Compound & Symmetry & Case & Theory & Remark & Result \\
\hline
gas-phase dissociative electron attachment e⁻ + Ru(C4H6) → Ru⁻ + 1,3-C4H6 & - & ligand: butadiene & CCSD(T)//ωB97X-D3(BJ) & not checked against measurements; some of this molecule's thresholds have a large triples correction; an atom's spin-orbit lowering may be too small & 0 K thermochemical limit for the reaction 1.44 eV \\
fluorinated (0001)-oriented α-phase Al$_2$O$_3$ with 15.3 bridging F nm⁻², loaded with 5.8 HF nm⁻² & - & reaction HF(g) → HF(surface, split or whole), cell area 1.37 nm² & rev-vdW-DF2//r2SCAN+rVV10 & not checked against measurements; a rebuilt layer, which a real surface needn't reach & average reaction energy from zero to this coverage -0.64 eV; avg. reaction energy, initial coverage 4.4 nm⁻², final coverage as stated -0.77 eV \\
TiSi$_2$ (titanium disilicide) & Cmcm & P-on-Si substitution, Si (4c), 1NN: Si, 2.38 Å & LAK + defect scattering theory & not checked against measurements & direction-averaged residual resistivity per atomic percent in the dilute limit 3.49 μΩ cm per at.% \\
Ru(0001) (clean surface) & - & reaction Ru(tmm)(CO)3 → Ru(tmm)(CO)3* (between the inhibitors; Ru(tmm)(CO)3 = tricarbonyl(trimethylenemethane)ruthenium) at a full inhibitor layer of butylamine (bound by BuNH2 → C4H10N* + ½ H2; 2.5 per nm²), supercell area of 1.57 nm² & rev-vdW-DF2//r2SCAN+rVV10 & not checked against measurements; the inhibitors move aside, over an unknown barrier & adsorbed-product state energy with respect to the isolated reactants -2.47 eV \\
H interstitial at the Σ5 (210)[001] symmetric tilt grain boundary in CsCl-type RuAl & - & optimal segregation site, A = 1.19 nm² per solute atom & r2SCAN & - & d$_{min}$(H-Ru) at the H solute 1.87 Å; d$_{min}$(H-Al) at the H solute 2.50 Å; QTAIM charge of the H solute -0.28 e; Voronoi volume of the H solute 9.0 Å^3 \\
β-Si$_3$N$_4$(0001) surface with 6.0 NH$_2$ and 6.0 NH groups per nm² & - & - & HSE06 ΔSCF on r2SCAN+rVV10 geometries & its lab check passed, but had no case like this & E$_B$(Si 2p3/2) (interior site ~4 Å deep, E$_{vac}$ = 0, calibrated to one experimental line) 104.68 eV; E$_B$(N 1s) (interior site ~4 Å deep, E$_{vac}$ = 0, calibrated to one experimental line) 400.44 eV \\
gas-phase dissociation NbF5(CO)⁺ (rearranged) → NbF5 + CO⁺ & - & - & ωB97M-V//ωB97X-D3(BJ) & not checked against measurements & D(0 K) 2.67 eV \\
O adsorbed on Al-terminated NiAl(100) (CsCl structure, one adatom per cell) & - & periodic surface cell of 131 Å² & r2SCAN + Boltzmann transport & this method missed its lab check on pure metals & diffuse scattering fraction 1 - p (0 for specular scattering) 0.236; thickness-normalised excess resistivity Δρ·d for one surface of a thick film 2.68 μΩ cm nm; σ$_d$ (diffuse scattering, per defect) 28.0 Å²; increase in ρt over the clean surface, normalized to 1 defect per nm² 3.18 μΩ cm nm \\
the reaction SiBrCl* → SiCl* + Br* on Si-terminated tetragonal MoSi2(112) & - & - & r2SCAN+rVV10//rev-vdW-DF2 & not checked against measurements; the surface itself rearranges & ΔE of reaction with adsorbates at infinite separation -0.34 eV \\
nitrided SiO2 on Si(001) & - & N atom (bonded to 3 Si at 1.73 to 1.76 Å; 3.7 Å from the defect's centre; 0.3 Å into the amorphous SiO2 from the interface) at a regular Si-Si bond with added 2 F (charge 0; 1.3 Å into the Si from the interface) in a stack & HSE06 ΔSCF & atoms' shifts narrowly missed their lab check; one small model of the interface & N 1s core-level shift relative to the same atom in the defect-free structure 0.16 eV \\
In$_2$PdCa & Cmcm & r²SCAN geometry, a < c < b setting & LAK & - & ballistic-limit conductance per cross-sectional area, current crossing the (001) plane 0.546 ×10¹⁵ S/m²; ballistic-limit conductance per cross-sectional area, current crossing the (100) plane 0.476 ×10¹⁵ S/m²; ballistic-limit conductance per cross-sectional area, current crossing the (010) plane 0.387 ×10¹⁵ S/m²; ballistic-limit conductance per cross-sectional area, current crossing the (110) plane 0.469 ×10¹⁵ S/m²; ballistic-limit conductance per cross-sectional area, current crossing the (101) plane 0.494 ×10¹⁵ S/m²; ballistic-limit conductance per cross-sectional area, current crossing the (011) plane 0.509 ×10¹⁵ S/m² \\
Si(100)-(2×1), with one OH and one H on each dimer, and every OH on the same side of the row & - & C atom (in C12H33HfN4; bonded to 3 H and C; C-C 1.53 Å; one of 3 alike) of reacted Hf(NEtMe)4 (turned into C12H33HfN4 (with H from the slab, on O)), coverage 0.42 per nm² & PBEsol ΔSCF on r2SCAN+rVV10 geometries & not checked against measurements; other products may be lower & ΔBE(C 1s) vs. C bonded to 3 H and 1 C in Hf(NEtMe)4(g) -0.46 eV \\
SnF$_4$(001) & - & reaction Sn* + 4 F* + pyridine(g) → Sn vacancy + SnF4(py)(g) (py = pyridine) at a top Sn atom (originally bonded to 6 F), cell area 1.65 nm² & rev-vdW-DF2//r2SCAN+rVV10 & not checked against measurements & overall reaction energy, normalised to the number of atoms removed 1.99 eV \\
Si–O scission by 2 HF(aq) in the Si(OSiH$_3$)$_3$-OH cluster representing SiO$_2$ & - & associative mechanism, not the lowest pathway located, 3 additional explicit waters, preformed etchant complex at 1 mol/L & r2SCAN-D4/SMD//B3LYP-D4 & this method missed its lab check & overall free-energy barrier ΔG‡ (25 °C, largest climb from the reactants or any earlier minimum) 60.8 kJ/mol \\
wurtzite Al0.67Sc0.33N with compensating vacancies on 2.08% of the cation sites and compensating vacancies on 2.08% of the N sites & - & stress-free, one quasi-random Al31Sc16N47 cell, single domain & r2SCAN+rVV10 & - & 33 component of the piezoelectric strain tensor d 27.4 pm/V; 31 component of the piezoelectric strain tensor d -9.4 pm/V; 15 component of the piezoelectric strain tensor d -2.2 pm/V; piezoelectric strain coefficient d33,f of a laterally clamped film, along c 14.46 pm/V \\
polar Pca2_1 Hf$_{0.5}$Zr$_{0.5}$O$_2$(001) slab between the (110) faces of two tungsten electrodes shorted together & - & 8 cation planes thick, ordered alloy, bcc W strained to fit the film, abrupt single-domain model, polarization counted from cubic fluorite, with W in place of all the outermost cations and 1 O added for each outermost cation at its top interface, polarized away from the top interface & r2SCAN+rVV10 & not checked against measurements; the film became distorted at an interface & out-of-plane polarisation at the film centre normalised to the bulk value 93 % \\
AlN:Er (33.3 cat%), layered hexagonal structure with the layers fixed flat & - & relaxed lattice parameters and positions (zero stress), one Al$_{32}$Er$_{16}$N$_{48}$ SQS, no configurational averaging & HSE06 on r2SCAN+rVV10 geometries & not checked against measurements & energy referenced to the wurtzite polymorph 200.8 meV per formula unit \\
4H-silicon carbide & P6$_3$mc & Ti at an interstitial site, 4H polytype, charge +1, spin 3/2, about C3v symmetry, nucleus: Si with 4 C at 1.79 to 1.98 Å and 1 Ti at 2.22 Å, 2.22 Å from the atom with the most spin, mean of 3 alike & PBEsol on HSE06 geometries & - & atomic spin population (Voronoi partitioning) 0.083 electrons \\
gaseous c-C5F8 & - & name: octafluorocyclopentene & PBE0-D3(BJ)//ωB97X-D3(BJ) & - & vertical IP 11.40 eV; adiabatic ionization potential 10.85 eV \\
Er-substituted anatase TiO$_2$ with 2 Er on the Ti sublattice and 1 vacancy on the O sublattice per 12 f.u. & - & most favorable arrangement found, P1 symmetry, no external stress, a ≤ b in the ideal anatase frame & PBEsol on r2SCAN+rVV10 geometries & not checked against measurements & mean Born dynamical charge of titanium in the a direction 6.07 e; average Born dynamical charge of Ti along b 5.28 e; average Born effective charge of Ti along the c axis 5.30 e; mean Born dynamical charge of erbium in the a direction 4.18 e; average Born dynamical charge of Er along b 4.10 e; average Born effective charge of Er along the c axis 4.19 e \\
the aqueous cleavage of the Ta-O bond of TaO(OH)2-OTaO(OH)2 (a cluster model of Ta2O5) by acid hydrolysis with H3O⁺ & - & no further explicit waters, etchant at 1 mol/L, hydrolysis & r2SCAN-D4/SMD//B3LYP-D4 & this method missed its lab check; the change with temperature is unreliable; the metal has fewer neighbors than in many solids, so may react far more easily than its film; the metal may hold too few waters; with so few waters the separated reactants lie too high, so the etchant seems too reactive; ωB97M-V's barriers on metals are below measured ones; forms with a further bridge, which can be much lower, were left out & log₁₀(k$_{TST}$/s⁻¹) per bond (80 °C, [etchant] = 1 M) 4.3; log₁₀(k$_{TST}$/s⁻¹) per bond (160 °C, [etchant] = 1 M) 5.9 \\
O2 adsorbed on Co/Si-terminated CoSi(100) & - & - & detailed balance with unit sticking on optB88-vdW//rev-vdW-DF2 & the same calculation in rev-vdW-DF2 missed its lab check on binding energies; some starts fell apart, so it may be short-lived & log10 of the thermal desorption rate constant k$_{des}$ in s⁻¹ at 200 °C -8.4; log10 of the thermal desorption rate constant k$_{des}$ in s⁻¹ at 300 °C -4.1; log10 of the thermal desorption rate constant k$_{des}$ in s⁻¹ at 400 °C -1.0 \\
amorphous phase of In-Ga-Zn-O with 1:1:2 cation stoichiometry & - & O atom (bonded to 1 Ga and 2 Zn; 2.93 Å from the defect) at an O vacancy holding one H (charge -1; as H on metal; the missing O was bonded to 2 Ga and 1 Zn; nearest metals In at 1.8 Å, Zn at 2.1 Å, Ga at 2.7 Å, In at 3.0 Å and Ga at 3.1 Å) & HSE06 on r2SCAN geometries & such values missed their lab check; a learned potential made the glass; it may ionize in a larger cell; metals trap two of the electrons, and in HSE06 such forms are almost never as stable as charge +1; the sign means little, as η is near 1 & ¹⁷O quadrupole coupling C_Q (eQV_zz/h) -4.40 MHz \\
O vacancy close to the o-Hf$_{0.5}$Zr$_{0.5}$O$_2$(100)/a-SiO$_2$ heterointerface & - & d = 5.8 Å from interface 2 into a-SiO$_2$, local coordination 2 × Si & HSE06 & one site in one model & net spin magnetic moment in charge state 0 0.00 μB; shortest Si-Si distance across the vacancy in charge state 0 2.33 Å \\
AlAs (aluminum arsenide) & F$\bar{4}$3m & Sn on Al's site at the antiphase boundary on (110), after a lateral shift from the ideal structure, charge state +1 & r2SCAN & not checked against measurements & E$_{seg}$ at the site nearest the fault plane, negative for binding -0.764 eV \\
gaseous Nb2Cl10 in the saturated vapor over solid Nb2Cl10 & - & molecular crystal, SG C2/m, 3 f.u./primitive cell & rev-vdW-DF2 & this method missed its lab check on differences between like compounds; melting and decomposition are ignored; this functional's sublimation energies depend on the pseudopotentials & vapor mole fraction y$_i$ at P$_{sat}$ = 1 Torr 2.2e-05 \\
pristine GaAs(110) & - & Cl atom (bonded to Mo; one of 2 alike) of intact adsorbed MoO2Cl2, 0.74 nm⁻² coverage & r2SCAN ΔSCF on r2SCAN+rVV10 geometries & its lab check passed, but had no case like this; less sure, as electrons probably drifted into a level that the hole pulls down & Cl 2p3/2 binding energy (referenced to the vacuum level of the adsorbate-free surface, calibrated to one measured line) 203.30 eV \\
one rhodium atom on an unsupported 1H-MoTe$_2$ monolayer with a pair of tellurium vacancies stacked directly above one another in the two faces & - & - & r2SCAN+rVV10 & this method missed its lab check & binding energy at the most stable site, relative to the free atom (positive = bound) 4.94 eV; transition-state energy for penetration relative to the free atom -4.44 eV; relative energy of the deepest site (zero: Rh atom in its bulk) 0.85 eV; E$_f$ of the penetration transition state (μ_Rh = bulk Rh) 1.35 eV; ΔE$_{min}$ (ref. adatom on pristine sheet) -1.87 eV; energy of the penetration transition state referenced to the adatom on the pristine sheet -1.36 eV \\
cubic Y2O3 & Ia-3 & vacancy of O next to a vacancy of O, charge +1, spin 1/2, about C2 symmetry, nucleus: Y with 5 O at 2.22 to 2.32 Å, 4.19 Å from the atom with the most spin, mean of 2 alike & r2SCAN on HSE06 geometries & hardly checked against measurements for such a metal; the orbital term is left out, and may be large; the isotropic part lacks core polarization & ⁸⁹Y Fermi contact coupling a$_{iso}$ -40.5 MHz; anisotropic ⁸⁹Y hyperfine parameter b (A∥ = a + 2b) -2.46 MHz \\
gas-phase reaction InCl2(Me-amd) → InCl2 + Me-amd & - & Me-amd: N,N'-dimethylacetamidinato & PBE0-D3(BJ) & - & shortest In–N bond distance to the departing ligand in the reactant 2.163 Å; longest In-N bond length to the leaving ligand in the reactant 2.167 Å; total bond order to the leaving ligand (Wiberg-Mayer analysis) 0.99; QTAIM charge of the leaving ligand in the reactant -0.47 e; electronic dissociation energy with fragments kept at their geometries in the reactant 364 kJ/mol \\
dissociation of adsorbed BOH into adsorbed OH and B on W(110) & - & - & harmonic transition-state theory on RPBE//rev-vdW-DF2 & - & log10 of the forward rate constant in s⁻¹ at 200 °C -2.3; log10 of the forward rate constant in s⁻¹ at 300 °C 0.1; log10 of the forward rate constant in s⁻¹ at 400 °C 1.8; log10 of the reverse reaction rate per site in s⁻¹ at unit coverages and 300 °C 4.7 \\
e + ReO$_2$Cl$_3$ → O + ReOCl$_3$+ + 2e (dissociative ionization, gas phase) & - & - & B2GP-PLYP-D3(BJ)//ωB97X-D3(BJ) & not checked against measurements & 0 K thermochemical limit for the reaction 13.56 eV \\